r2SCAN run on BaMg₃Ga₂ in C2/m finished: Drude plasma frequency = 3.35 eV, square root of the mean-square Fermi velocity = 5.04 ×10⁵ m/s, bulk resistivity × electron mean free path = 24.0 ×10⁻¹⁶ Ω m², minimum plasma frequency = 2.36 eV, highest plasma frequency ω_p in any direction = 4.04 eV, ρλ along the most favorable axis = 17.4 ×10⁻¹⁶ Ω m²
r2SCAN run on Ta₂V₃Si in R3̄m finished: Ta-5d N(E_F) per eV per Ta atom = 0.56, V-3d N(E_F) per eV per V atom = 0.99, Si-3p N(E_F) per eV per Si atom = 0.13
r2SCAN+rVV10 shifted to the HSE06 gap run on CsCu₃S₂ in P3̄m1 finished: refractive index n (λ → ∞) = 2.20, electronic dielectric constant = 4.86, real refractive index (589 nm) = 2.40, optical birefringence (λ → ∞) = 0.261, optical birefringence at 589 nm = 0.435, V_d = 6.1
HSE06 run on FrH2Cl in Pmmn finished: calculated E_gap = 6.2 eV